Simulation summary

Formula; Case; Method; Remark; Result
amorphous oxide of In and Ga in the atomic ratio 3:1; "In atom (bonded to 4 O; to 5 O without the defect; 2.26 Å from the defect) at an O vacancy (charge 0; the missing O was bonded to 3 In; nearest metals In at 1.8 Å, In at 2.2 Å, In at 2.3 Å, In at 2.8 Å and Ga at 3.8 Å)"; r²SCAN; "such values missed their lab check, which had only other elements; a learned potential made the glass"; "quadrupole coupling C_Q of ¹¹⁵In 238 MHz; field-gradient asymmetry η 0.30"
amorphous In-Ga oxide (In:Ga = 1:1); "In atom (bonded to 5 O; 3.65 Å from the defect) at an O vacancy (charge +2; the missing O was bonded to 2 In and 1 Ga; nearest metals In at 2.2 Å, In at 2.2 Å, Ga at 2.3 Å, Ga at 3.5 Å and Ga at 3.5 Å)"; HSE06 on r2SCAN geometries; "such values missed their lab check, which had only other elements; a learned potential made the glass"; quadrupole coupling C_Q of ¹¹⁵In -229 MHz
amorphous 5:1:3 indium-gallium-zinc oxide; "In atom (bonded to 6 O; 3.97 Å from the defect) at an O vacancy holding two H (charge +2; as one H on metal and a hydroxyl; the missing O was bonded to 2 In and 1 Zn; nearest metals In at 2.0 Å, In at 2.1 Å, Zn at 2.3 Å, In at 3.2 Å and Zn at 3.3 Å)"; HSE06 on r2SCAN geometries; "such values missed their lab check, which had only other elements; a learned potential made the glass"; quadrupole coupling C_Q of ¹¹⁵In 125 MHz
amorphous 3:1:2 indium-gallium-zinc oxide; "In atom (bonded to 5 O and 1 H; to 5 O without the defect; 1.90 Å from the defect) at an O vacancy holding two H (charge 0; as two H on metals; the missing O was bonded to 1 In, 1 Ga and 2 Zn; nearest metals Zn at 1.9 Å, Ga at 1.9 Å, Zn at 2.2 Å, In at 2.8 Å and Ga at 3.4 Å)"; HSE06 on r2SCAN geometries; "such values missed their lab check, which had only other elements; a learned potential made the glass; the sign means little, as η is near 1"; quadrupole coupling C_Q of ¹¹⁵In 188 MHz
amorphous In-Zn oxide (In:Zn = 1:1); "In atom (bonded to 5 O; 3.82 Å from the defect) at an O vacancy (charge 0; the missing O was bonded to 2 In and 3 Zn; nearest metals Zn at 1.7 Å, In at 2.0 Å, Zn at 2.2 Å, Zn at 2.6 Å and In at 2.6 Å)"; r²SCAN; "such values missed their lab check, which had only other elements; a learned potential made the glass"; "quadrupole coupling C_Q of ¹¹⁵In 240 MHz; field-gradient asymmetry η 0.17"
amorphous In-Ga-Zn oxide (In:Ga:Zn = 2:1:1); In atom (bonded to 5 O at 2.04 to 2.23 Å), defect-free, quenched sample 1; HSE06 on r2SCAN geometries; "such values missed their lab check, which had only other elements; a learned potential made the glass"; quadrupole coupling C_Q of ¹¹⁵In 182 MHz
amorphous 1:4:1 indium-gallium-zinc oxide; "In atom (bonded to 5 O; 3.33 Å from the defect) at interstitial H (charge -1; as H on metal; nearest metals Ga at 1.6 Å, Zn at 2.5 Å, Ga at 2.7 Å, In at 2.9 Å and In at 3.3 Å)"; r²SCAN; "such values missed their lab check, which had only other elements; a learned potential made the glass; usually not the lowest form at this charge"; "quadrupole coupling C_Q of ¹¹⁵In 210 MHz; field-gradient asymmetry η 0.29"
amorphous 4:1:1 indium-gallium-zinc oxide; "In atom (bonded to 4 O; 3.79 Å from the defect) at an O vacancy (charge 0; the missing O was bonded to 2 In, 1 Ga and 1 Zn; nearest metals Ga at 1.3 Å, In at 2.0 Å, In at 2.4 Å, Zn at 2.5 Å and In at 3.5 Å)"; HSE06 on r2SCAN geometries; "such values missed their lab check, which had only other elements; a learned potential made the glass; the sign means little, as η is near 1"; quadrupole coupling C_Q of ¹¹⁵In -217 MHz